formula & system & theory & remark & result \\
\hline
gaseous AlCl3(PH3) & name: trichloro(phosphine)aluminium & binary-encounter-Bethe (BEB) theory on G0W0 levels//ωB97X-D3(BJ) & not checked against measurements & total ionisation cross section σ_ion for 12 eV electrons 0.225 Å²; total ionisation cross section σ_ion for 15 eV electrons 2.63 Å²; total ionisation cross section σ_ion for 20 eV electrons 7.16 Å²; total ionisation cross section σ_ion for 30 eV electrons 13.1 Å²; total ionisation cross section σ_ion for 50 eV electrons 17.3 Å²; total ionisation cross section σ_ion for 70 eV electrons 17.7 Å² \\
gaseous [InH3]2 & name: indium trihydride dimer & binary-encounter-Bethe (BEB) theory on G0W0 levels//ωB97X-D3(BJ) & not checked against measurements & total ionisation cross section σ_ion for 12 eV electrons 0.494 Å²; total ionisation cross section σ_ion for 15 eV electrons 2.17 Å²; total ionisation cross section σ_ion for 20 eV electrons 4.71 Å²; total ionisation cross section σ_ion for 30 eV electrons 7.96 Å²; total ionisation cross section σ_ion for 50 eV electrons 10.6 Å²; total ionisation cross section σ_ion for 70 eV electrons 11.1 Å² \\
gaseous RhHCl2 & name: dichlorohydridorhodium & binary-encounter-Bethe (BEB) theory on G0W0 levels//ωB97X-D3(BJ) & not checked against measurements; a ground state's spin is unsure & total ionisation cross section σ_ion for 12 eV electrons 0.296 Å²; total ionisation cross section σ_ion for 15 eV electrons 2.01 Å²; total ionisation cross section σ_ion for 20 eV electrons 5.13 Å²; total ionisation cross section σ_ion for 30 eV electrons 9.10 Å²; total ionisation cross section σ_ion for 50 eV electrons 12.2 Å²; total ionisation cross section σ_ion for 70 eV electrons 12.8 Å² \\
gaseous HfCl3(OtBu) & name: (tert-butoxo)trichlorohafnium & binary-encounter-Bethe (BEB) theory on G0W0 levels//ωB97X-D3(BJ) & not checked against measurements & total ionisation cross section σ_ion for 12 eV electrons 0.167 Å²; total ionisation cross section σ_ion for 15 eV electrons 3.08 Å²; total ionisation cross section σ_ion for 20 eV electrons 9.45 Å²; total ionisation cross section σ_ion for 30 eV electrons 18.2 Å²; total ionisation cross section σ_ion for 50 eV electrons 25.3 Å²; total ionisation cross section σ_ion for 70 eV electrons 26.8 Å² \\
gaseous BBr2(SH) & name: dibromo(sulfanyl)borane & binary-encounter-Bethe (BEB) theory on G0W0 levels//ωB97X-D3(BJ) & not checked against measurements & total ionisation cross section σ_ion for 12 eV electrons 0.621 Å²; total ionisation cross section σ_ion for 15 eV electrons 2.78 Å²; total ionisation cross section σ_ion for 20 eV electrons 6.44 Å²; total ionisation cross section σ_ion for 30 eV electrons 10.9 Å²; total ionisation cross section σ_ion for 50 eV electrons 14.0 Å²; total ionisation cross section σ_ion for 70 eV electrons 14.2 Å² \\
gaseous InCl(OH)2 & name: chlorodihydroxoindium & binary-encounter-Bethe (BEB) theory on Hartree-Fock orbitals with an ωB97M-V threshold & not checked against measurements & total ionisation cross section σ_ion for 12 eV electrons 0.0252 Å² \\
gaseous Mg(vinyl)Cl & name: chloro(vinyl)magnesium & binary-encounter-Bethe (BEB) theory on Hartree-Fock orbitals with an ωB97M-V threshold & not checked against measurements & total ionisation cross section σ_ion for 12 eV electrons 0.629 Å² \\
gaseous NiClBr & name: bromochloronickel & binary-encounter-Bethe (BEB) theory on G0W0 levels//ωB97X-D3(BJ) & not checked against measurements & total ionisation cross section σ_ion for 12 eV electrons 0.167 Å²; total ionisation cross section σ_ion for 15 eV electrons 1.61 Å²; total ionisation cross section σ_ion for 20 eV electrons 3.95 Å²; total ionisation cross section σ_ion for 30 eV electrons 7.01 Å²; total ionisation cross section σ_ion for 50 eV electrons 9.56 Å²; total ionisation cross section σ_ion for 70 eV electrons 10.1 Å² \\
gaseous WCl4(OiPr)2 & name: tetrachlorodiisopropoxotungsten & binary-encounter-Bethe (BEB) theory on G0W0 levels//ωB97X-D3(BJ) & not checked against measurements & total ionisation cross section σ_ion for 12 eV electrons 1.00 Å²; total ionisation cross section σ_ion for 15 eV electrons 5.27 Å²; total ionisation cross section σ_ion for 20 eV electrons 14.5 Å²; total ionisation cross section σ_ion for 30 eV electrons 27.3 Å²; total ionisation cross section σ_ion for 50 eV electrons 37.6 Å²; total ionisation cross section σ_ion for 70 eV electrons 39.7 Å² \\
gaseous SiN & name: silicon mononitride & binary-encounter-Bethe (BEB) theory on Hartree-Fock orbitals with an ωB97M-V threshold & not checked against measurements & total ionisation cross section σ_ion for 12 eV electrons 0.340 Å² \\
gaseous NH3 & name: ammonia & binary-encounter-Bethe (BEB) theory on G0W0 levels//ωB97X-D3(BJ) & not checked against measurements & total ionisation cross section σ_ion for 12 eV electrons 0.103 Å²; total ionisation cross section σ_ion for 15 eV electrons 0.378 Å²; total ionisation cross section σ_ion for 20 eV electrons 0.989 Å²; total ionisation cross section σ_ion for 30 eV electrons 2.01 Å²; total ionisation cross section σ_ion for 50 eV electrons 2.94 Å²; total ionisation cross section σ_ion for 70 eV electrons 3.18 Å² \\
gaseous IrF3(OH) & name: trifluoro(hydroxo)iridium & binary-encounter-Bethe (BEB) theory on Hartree-Fock orbitals with an ωB97M-V threshold & not checked against measurements; its ionization threshold is unsure & total ionisation cross section σ_ion for 12 eV electrons 0.0110 Å² \\
gaseous BMe2(OSiMe3) & name: dimethyl(trimethylsiloxy)borane & binary-encounter-Bethe (BEB) theory on G0W0 levels//ωB97X-D3(BJ) & not checked against measurements & total ionisation cross section σ_ion for 12 eV electrons 0.408 Å²; total ionisation cross section σ_ion for 15 eV electrons 2.31 Å²; total ionisation cross section σ_ion for 20 eV electrons 7.74 Å²; total ionisation cross section σ_ion for 30 eV electrons 15.4 Å²; total ionisation cross section σ_ion for 50 eV electrons 21.5 Å²; total ionisation cross section σ_ion for 70 eV electrons 22.7 Å² \\